At the hybrid DFT (HSE06) level, Cs2Li2PaS4 (C2/m) shows a computed direct band gap of 2.08 eV.
At the hybrid DFT (HSE06) level, K3GaS3 (C2/m) shows a computed band-gap energy of 3.9 eV.
At the DFT (r2SCAN) level, Ni7Ir2Cu2 (P-1) shows an average atomic basin volume of nickel from Bader analysis of 10.6 Å^3, an average atomic basin volume of iridium from Bader analysis of 16.0 Å^3 and an average atomic basin volume of copper from Bader analysis of 10.3 Å^3.
According to r2SCAN+rVV10 shifted to the HSE06 gap, C16H12N8PdPtS4 (C2/m) has a computed absorption onset energy minus bandgap of 0.06 eV, a direct absorption onset at α = 10 μm⁻¹ of 2.47 eV, a 589 nm absorption coefficient due to k-conserving transitions of 0.00 per μm and an ideal solar cell efficiency η (thickness L = 0.5 μm, direct absorption) of 14.2 %.